{"formula": "Pb3SnSeTe2S", "sg": "Pmm2", "case": "Pmm2 atomic arrangement with 62% mixed pairs", "xc": "hybrid DFT (HSE06)", "ΔE relative to the Pmm2 ordered structure (46% unlike pairs) [meV/atom]": 16.51}